Simulation summary

| Crystal | System | Theory | Remark | Energy of the Ag interstitial or interstitialcy above the most stable state of Ag there [eV] |
|---|---|---|---|---|
| Ag diffusion along the coincidence interface of Cu(111) with Al-terminated α-Al₂O₃(0001) | matched at 13:4 surface cells, rotated by 13.9°, Al2O3 strained by -4.2% and -4.2% | r2SCAN | this method missed its lab check; an idealized interface; metastable, as the host can rebuild around the defect; the cell's two interfaces act on each other across the thin layer | 0.82 |